Computed values

| compound | case | method | remark | segregation energy from the same sort of site in bulk MoSi2 (negative if bound) at the most stable site [eV] |
|---|---|---|---|---|
| Mg substituting for Mo at the (112)[1-10] symmetric tilt grain boundary in C11b MoSi2 | 1.22 solute atoms per nm² | GGA-PBEsol | not checked against measurements | -1.14 |